DFT results

α-cristobalite SiO2(101) with 4.9 single silanols per nm², gain peak (mostly the symmetric C-H stretch of CH3 bonded to Si) in the infrared difference spectrum (after less before, reacting groups only, field normal to the surface, 20 cm-1 line width) of the step O-H* + SiMe3(NMe2) → O-SiMe3* + HNMe2, 1.6 nm² cell
functional: r2SCAN+rVV10
remark: not checked against measurements; the product may have lower forms
height-matched single-line IR intensity gained per simulation cell: 1.3 km/mol

(001)-oriented Si0.25Ge0.75 (2×1 surface, H-capped apart from the active site), gain peak (mostly the symmetric stretch of H bonded to B and Si) in the infrared difference spectrum (after less before, reacting groups only, field normal to the surface, 20 cm-1 line width) of the step B2H6(g) → BH3* + BH3(g) (at the two atoms of one dimer (bare Si and bare Si)), 2.5 nm² cell
functional: r2SCAN+rVV10
remark: not checked against measurements; the product may have lower forms
height-matched single-line IR intensity gained per simulation cell: 5.6 km/mol

Si(001)-(2×1) surface terminated with hydrogen except at the reaction site, gain peak (mostly the Ge-H stretch of GeH bonded to Ge and two Si) in the infrared difference spectrum (after less before, reacting groups only, field normal to the surface, 20 cm-1 line width) of the step SnH4(g) → SnH3* + H* (at the two atoms of one dimer (bare Ge and bare Ge)), 2.4 nm² cell
functional: r2SCAN+rVV10
remark: not checked against measurements; the product may have lower forms
height-matched single-line IR intensity gained per simulation cell: 22 km/mol

clean alpha-Al2O3 (0001), gain peak (mostly the antisymmetric C-H stretch of CH3 bonded to Si) in the infrared difference spectrum (after less before, reacting groups only, field normal to the surface, 20 cm-1 line width) of the step SiMe3Cl → SiMe3* + Cl*, 1.4 nm² cell
functional: r2SCAN+rVV10
remark: not checked against measurements; other bonds also changed, which the equation doesn't show; the product may have lower forms
height-matched single-line IR intensity gained per simulation cell: 8.4 km/mol

Si0.5Ge0.5(100) with every dimer's Si capped by OH and its Ge by H, the OH groups on alternate sides of the row, gain peak (mostly the Ge-H stretch of GeH bonded to Ge and two Si) in the infrared difference spectrum (after less before, reacting groups only, field normal to the surface, 20 cm-1 line width) of the step O-H* + MoO2Cl2 → O-MoO2Cl* + HCl, 1.2 nm² cell
functional: r2SCAN+rVV10
remark: not checked against measurements; one random arrangement of the alloy; the product may have lower forms
height-matched single-line IR intensity gained per simulation cell: 25 km/mol

hexagonal-phase La2O3(0001), bare, gain peak (mostly the antisymmetric C-H stretch of CH3 bonded to N; the higher in wavenumber of 2 such) in the infrared difference spectrum (after less before, reacting groups only, field normal to the surface, 20 cm-1 line width) of the step SiMe3(NMe2) → SiMe3* + NMe2*, 1.2 nm² cell
functional: r2SCAN+rVV10
remark: not checked against measurements; the product may have lower forms
height-matched single-line IR intensity gained per simulation cell: 10 km/mol

clean (-111) facet of m-HfO2, gain peak (mostly the antisymmetric deformation of CH3 bonded to Si) in the infrared difference spectrum (after less before, reacting groups only, field normal to the surface, 20 cm-1 line width) of the step SiMe2(NMe2)2 → SiMe2(NMe2)* + NMe2*, 1.3 nm² cell
functional: r2SCAN+rVV10
remark: not checked against measurements; the product may have lower forms
height-matched single-line IR intensity gained per simulation cell: 3.2 km/mol

amorphous InGaZnO4 surface model (OH coverage = 6.9 nm⁻²), gain peak (mostly the O-H stretch of OH bonded to Ga) in the infrared difference spectrum (after less before, reacting groups only, field normal to the surface, 20 cm-1 line width) of the step O-GaMe2* + H2O → O-GaMe(OH)* + CH4 (earlier: GaMe3 binds at O-H and loses Me as CH4), 1.2 nm² cell
functional: r2SCAN+rVV10
remark: not checked against measurements; one small patch, and a learned potential made the glass; the product may have lower forms
height-matched single-line IR intensity gained per simulation cell: 8.0 km/mol

bare MgO(100) surface with no adsorbates, gain peak (mostly the antisymmetric deformation of CH3 bonded to N) in the infrared difference spectrum (after less before, reacting groups only, field normal to the surface, 20 cm-1 line width) of the step SiMe3(NMe2) → SiMe3* + NMe2*, 1.4 nm² cell
functional: r2SCAN+rVV10
remark: not checked against measurements; the product may have lower forms
height-matched single-line IR intensity gained per simulation cell: 2.4 km/mol

(0001) surface of β-Si3N4 bearing 6.0 NH2 and 6.0 NH per square nanometer, gain peak (mostly the bend of NH bonded to two B and Si) in the infrared difference spectrum (after less before, reacting groups only, field normal to the surface, 20 cm-1 line width) of the step N-H* + B2H6 → N-B2H5* + H2, 1.5 nm² cell
functional: r2SCAN+rVV10
remark: not checked against measurements; the product may have lower forms
height-matched single-line IR intensity gained per simulation cell: 37 km/mol

bare AlN(10-10) surface with no adsorbates, gain peak (mostly the antisymmetric C-H stretch of CH3 bonded to N; the 4th highest in wavenumber of 4 such) in the infrared difference spectrum (after less before, reacting groups only, field normal to the surface, 20 cm-1 line width) of the step Hf(NMe2)4 → Hf(NMe2)3* + NMe2*, 0.9 nm² cell
functional: r2SCAN+rVV10
remark: not checked against measurements; the product may have lower forms
height-matched single-line IR intensity gained per simulation cell: 44 km/mol

bare W(110), gain peak (mostly the C-O stretch of O bonded to C and W; the higher in wavenumber of 2 such) in the infrared difference spectrum (after less before, reacting groups only, field normal to the surface, 20 cm-1 line width) of the step Ru(dmbd)(CO)3 → Ru(dmbd)(CO)2* + CO* (dmbd = 2,3-dimethylbutadiene), 1.1 nm² cell
functional: r2SCAN+rVV10
remark: not checked against measurements; the product may have lower forms
height-matched single-line IR intensity gained per simulation cell: 12 km/mol